Calculated properties

According to PBEsol, the Σ3 (11-1)/(-1-15)[1-10] asymmetric tilt grain boundary in fcc Cu (T = 0 K, tension ⊥ GB, fixed transverse cell, 39-site bicrystal, min. width 2.5 Å, GB–GB distance 14 Å, E_cut = 450 eV) (remark: not checked against measurements) has a last normal stress before it first gives way of 14.9 GPa.
According to r2SCAN, interstitial B at the Σ9 (221)[1-10] symmetric tilt grain boundary in CsCl-type NiAl (one B atom per 0.25 nm² of boundary, pulled along its normal at 0 K with the lateral lattice held, 56-site bicrystal 4.0 Å across at its narrowest with boundaries 14 Å apart) (remark: not checked against measurements; a lower structure of the boundary may exist) has a last normal stress before it first gives way of 17.7 GPa.